1. glassy In2O3, reaction In-O + CH3OH → In-OCH3 + H-O of one molecule with one In-O bond, single typical site: bond length 2.05 Å, In under attack with 6 O neighbors, departing O with 3 In neighbors and angles to the bond of 102° and 130°: r2SCAN+rVV10 (remark: this method missed its lab check on reaction energies; a learned potential made the glass; other bonds change too; the search is unsure in glasses with a metal; the molecule falls apart with no barrier; the attacked bond doesn't fully break; includes a lasting rearrangement of the glass) energy change on reaction, starting from the free gas and the gas-free glass (negative when favoured) 3.02 eV
2. BPSG dielectric containing three boron and two phosphorus atoms per 14 silicon atoms (represented by Si28B6P4O75), reaction Si-O + CH3OH → Si-OCH3 + H-O of one molecule with one Si-O bond, attack at Si 4-fold coordinated by O, leaving O linked to 1 P and 1 Si with a 137° bond angle, one 1.64 Å bond chosen for low product energy: rev-vdW-DF2 on r2SCAN+rVV10 geometries (remark: the same calculation in r2SCAN+rVV10 missed its lab check on reaction energies; the glass is a bond-switching model) energy change on reaction, starting from the free gas and the gas-free glass (negative when favoured) -0.58 eV
3. otherwise clean Si(001)-2×1, reaction SnCl3* → SnCl2* + Cl* (decomposition of an adsorbed fragment; the group's Cl moves to a surface Si atom that is three or more bonds from its site, and its Sn atom bonds to a surface Si atom that is three or more bonds from its site) at neighbouring atoms of two dimers in one row (Si-SnCl3 and Si-Cl), 2.36 nm² cell: HSE06-D3(BJ)//r2SCAN+rVV10 (remark: not checked against measurements; a state with two lone dangling bonds may have a lower, spin-polarized form; the surface rearranged as it relaxed) ΔE_rxn (product minus reactant energy) 0.00 eV
4. the reaction CH3CHCH2* → CH3CCH2* + H* on Al-terminated Ni2Al3(10-11): RPBE//rev-vdW-DF2 (remark: not checked against measurements) ΔE_rxn (species adsorbed separately) 0.64 eV
5. the reaction MoOBr3* → MoBr3* + O* on Si-terminated hexagonal MoSi2(10-11): rev-vdW-DF2 (remark: this method puts whole depositions too far uphill; the surface itself rearranges) ΔE_rxn (species adsorbed separately) -0.09 eV
6. reaction Al(iPr-amd)(CH3)2* → Al(CH3)2* + iPr-amd* on Co(0001), iPr-amd: N,N'-diisopropylacetamidinate: optB88-vdW//rev-vdW-DF2 (remark: this method puts whole depositions too far uphill) ΔE_rxn (species adsorbed separately) 0.09 eV
7. Si2H6* dissociation to 2 SiH3* on CoSi2(111) (Si-terminated) with a preadsorbed CH2CHCH2 coverage of 6.3 nm⁻², 1.12 nm² of surface per periodic cell: RPBE//rev-vdW-DF2 (remark: not checked against measurements; the surface itself rearranges; the layer rearranges into a higher form than its reference, and a lower one may exist; the search may have missed a lower arrangement of the layer) ΔE_rxn (species adsorbed separately) 1.56 eV
8. SiH2I2* → SiHI2* + H* on CsCl-type RuSi(110), Ru/Si termination, 3.1 PF3 per nm² precoverage, 0.97 nm² of surface per periodic cell: rev-vdW-DF2 (remark: not checked against measurements; it may split as it lands) ΔE_rxn (species adsorbed separately) -0.90 eV
9. reaction ZrCp2Cl2* → ZrCpCl2* + (Cp)* on Al-terminated D023-ZrAl3(110): RPBE//rev-vdW-DF2 (remark: this method puts whole depositions too far uphill) ΔE_rxn (species adsorbed separately) -0.20 eV
10. the reaction Ta(CH3OH)(CH3O)2N* → Ta(CH3O)2N* + CH3OH* on N-terminated ε-TaN(10-11): r2SCAN+rVV10//rev-vdW-DF2 (remark: this method puts whole depositions too far uphill) ΔE_rxn (species adsorbed separately) -0.70 eV
11. glassy Hf2Si2O5N2, reaction Si-N + H2 → Si-H + H-N of one molecule with one Si-N bond, reaction at one 1.78 Å bond selected for a low product state, where the attacked Si has 3 O and 1 N ligands and the departing N binds 3 Si at 116° and 120° to that bond: r2SCAN on r2SCAN+rVV10 geometries (remark: the same calculation in r2SCAN+rVV10 missed its lab check on reaction energies; a learned potential made the glass; the search is unsure in glasses with a metal) energy change on reaction, starting from the free gas and the gas-free glass (negative when favoured) -1.14 eV
12. reaction AlH(CH3)2* → Al(CH3)2* + H* on Al-terminated RuAl(100) precovered with 1.9 chd per nm², 1.61 nm² cell, chd: 1,3-cyclohexadiene: r2SCAN+rVV10//rev-vdW-DF2 (remark: this method puts whole depositions too far uphill; the program warned about an electronic state) ΔE_rxn (species adsorbed separately) 0.49 eV
13. Ge(001)-(2×1) with no spectator adsorbates around the reaction site, reaction F* + H* → HF(g) (recombinative desorption) at neighbouring atoms of two dimers in one row (Ge-F and Ge-H), cell cross-section 2.56 nm² parallel to the surface: HSE06-D3(BJ)//r2SCAN+rVV10 (remark: not checked against measurements) net reaction energy to the desorbed, separated products 1.17 eV, reaction energy with products still adsorbed 1.11 eV, energy of desorption of the gaseous product 0.06 eV
14. N2H4* → NH2NH* + H* on Mo(110) precovered with 1.8 CH2CHCHCH2/nm², 1.12 nm² of surface per periodic cell: r2SCAN+rVV10//rev-vdW-DF2 (remark: not checked against measurements; the layer has a lower arrangement that the search missed) ΔE_rxn (species adsorbed separately) -1.57 eV
15. surface reaction CH3C(CH2)N* → CH3C(CH)N* + H* over θ-CuAl2(101) (Al/Cu termination): rev-vdW-DF2 (remark: not checked against measurements; the surface itself rearranges) ΔE_rxn (species adsorbed separately) -0.11 eV
16. clean InAs(110) surface, etch step (*As)2(*AsCl)InCl → the surface without it + InCl(g) (InCl leaving; once the site has reacted with 1 Cl2), simulation cell with a 1.57 nm² cross-section parallel to the surface: RPBE//r2SCAN+rVV10 (remark: not checked against measurements; it's only for a move to another site; other bonds change too) ΔE_rxn (to adsorbed products) 0.91 eV
17. the reaction HCOOH* → HCO* + OH* on Ir(211) precovered with 1.6 acac per nm², 1.82 nm² cell, acac: acetylacetonate: optB88-vdW//rev-vdW-DF2 (remark: not checked against measurements; the layer rearranges into a lower form than its reference; the layer has a lower arrangement that the search missed; the search may have missed a lower arrangement of the layer) ΔE_rxn (species adsorbed separately) -0.85 eV
18. glassy HfSiO4, reaction Si-O + H2S → Si-SH + H-O of one molecule with one Si-O bond, selected Si–O bond, r = 1.61 Å, low TS and product energy, Si (attacked) bound to 4 O, O (leaving) bound to 1 Si and 1 Hf at 137° to the bond: PBE0-D3(BJ) on r2SCAN+rVV10 geometries (remark: the same calculation in r2SCAN+rVV10 missed its lab check on reaction energies; a learned potential made the glass; other bonds change too; the search is unsure in glasses with a metal; the attacked bond doesn't fully break) energy change on reaction, starting from the free gas and the gas-free glass (negative when favoured) -0.10 eV
19. the reaction SiClOCH3* → CH3O* + SiCl* on Si-terminated ZrSi2(021) (axes c < a < b): optB88-vdW//rev-vdW-DF2 (remark: not checked against measurements) ΔE_rxn (species adsorbed separately) -0.67 eV
20. glassy SrTiO3, reaction Sr-O + H2 → Sr-H + H-O of one molecule with one Sr-O bond, for cleavage of one typical Sr–O bond of length 2.59 Å, Sr center bound to 7 O, departing O bound to 1 Ti and 3 Sr, angles at O of 89°, 97° and 110° to the bond: PBE0-D3(BJ) on r2SCAN+rVV10 geometries (remark: the same calculation in r2SCAN+rVV10 missed its lab check on reaction energies; a learned potential made the glass; other bonds change too; the search is unsure in glasses with a metal; reducing the cations instead may be far more favourable; the attacked bond doesn't fully break) energy change on reaction, starting from the free gas and the gas-free glass (negative when favoured) 1.06 eV
21. PH3* → PH2* + H* on η2-CuAl(001) (Al/Cu-terminated, axis convention b < c < a): rev-vdW-DF2 (remark: not checked against measurements) ΔE_rxn (species adsorbed separately) -0.79 eV
22. decomposition of surface-bound SiHF to surface-bound SiF and hydrogen adatom on Pt(111): r2SCAN+rVV10//rev-vdW-DF2 (remark: not checked against measurements) ΔE_rxn (species adsorbed separately) -1.06 eV
23. the reaction CH3* → CH2* + H* on Rh(100): rev-vdW-DF2 (remark: not checked against measurements) ΔE_rxn (species adsorbed separately) -0.22 eV
24. reaction NH3* + O* → NH2* + OH* on Al-terminated NiAl(100): RPBE//rev-vdW-DF2 (remark: not checked against measurements) ΔE_rxn (species adsorbed separately) -0.48 eV
25. hydroxylated α-Al2O3(0001) surface (15.3 bridging OH/nm²), etch step *Al + *OH + HF(g) + HF(g) → *Al-F + HF(g) + H2O(g) (HF turning OH into H2O, with a second HF as the proton's relay), simulation cell with a 1.37 nm² cross-section parallel to the surface: ωB97M-V//r2SCAN+rVV10 (remark: not checked against measurements; a surface atom is also pulled from its site) energy of the separated products relative to the separated reactants 1.83 eV, ΔE from separated reactants to adsorbed products, prior to desorption -0.37 eV
26. elementary step HI* → H* + I* on the Al-terminated Al3Ta(110) surface bearing 6.5 pre-adsorbed I per nm², 1.4 nm² of surface per periodic cell: RPBE//rev-vdW-DF2 (remark: not checked against measurements; the surface itself rearranges; the layer rearranges into a lower form than its reference; the layer rearranges into a higher form than its reference, and a lower one may exist; an adsorbed state may be short-lived; the layer has a lower arrangement that the search missed; the products may have a lower form, or attract) ΔE_rxn (species adsorbed separately) 0.38 eV
27. hydroxylated bixbyite Y2O3(111), with 3.1 bridging OH per nm², etch step *Y + *OH + HF(g) + NH3(g) → *Y-F + H2O(g) + NH3(g) (HF turning OH into H2O, with NH3 as the proton's relay), 1.94 nm² cell: r2SCAN+rVV10 (remark: not checked against measurements) energy of the separated products relative to the separated reactants -0.63 eV
28. α-cristobalite SiO2(101) with a single-silanol density of 4.9 nm⁻², reaction O-H* + Mg(EtCp)2 → O-Mg(EtCp)* + EtCpH (first ligand exchange), calculated in a cell of 1.63 square nanometers: RPBE//r2SCAN+rVV10 (remark: not checked against measurements) E_rxn (non-interacting reactants to non-interacting products) 0.15 eV, reaction energy from separated reactants to separated products at the most favorable site found -0.56 eV, reaction energy ΔEr before product desorption, referenced to the separated reactants 0.11 eV, volatile by-product desorption energy 0.04 eV
29. the reaction PF2* → PF* + F* on Si-terminated Mo5Si3(110): r2SCAN+rVV10//rev-vdW-DF2 (remark: not checked against measurements) ΔE_rxn (species adsorbed separately) 0.08 eV
30. reaction Si2H6* → 2 SiH3* on Ni-terminated δ-Ni2Si(100) (axes b < a < c) precovered with 5.7 Cl per nm², 1.05 nm² of surface per periodic cell: rev-vdW-DF2 (remark: not checked against measurements; the layer rearranges into a higher form than its reference, and a lower one may exist; it may split as it lands) ΔE_rxn (species adsorbed separately) -1.20 eV
31. a-Si3N4 with coverages of 4.3 nm⁻² for F and 4.3 nm⁻² for NH, etch step (*N)2(*NH)SiF + H2O(g) → (*N)(*NH)SiF(OH) + *NH (H2O breaking the Si-N back bond (to *N)), 1.16 nm² slab cell, reaction at the Si with starting bonds of 1.59 Å to F and 1.69, 1.80 and 1.84 Å to N, of which the 1.84 Å one is cleaved: r2SCAN+rVV10 (remark: not checked against measurements; its edge-sharing tetrahedra may be unusually reactive; one patch of a glass that a learned potential made; one site of one small amorphous model; the surface is metastable, as it has a lower form) ΔE (separated reactants → product) -2.05 eV
32. the reaction CuO(Cp)* → CuO* + (Cp)* on Cu(111): r2SCAN+rVV10//rev-vdW-DF2 (remark: this method puts whole depositions too far uphill) ΔE_rxn (species adsorbed separately) 0.29 eV